First-principles data

AgCuLa2Ca2P4 (Cm); HSE12 (remark: doubtful); conduction-band effective mass: 0.57 m_e
Sc-Zn-Al compound ScZn4Al (F-43m); r²SCAN; density of states within about 0.2 eV of the Fermi energy: 0.444 states/eV per atom
magnesium iridium rhodium germanide Mg4IrRhGe2 (P-6m2); r²SCAN; formation enthalpy: -0.52 eV/atom
GeSn (Pmma); sX-LDA; theoretical VBM–CBM gap: 0.00 eV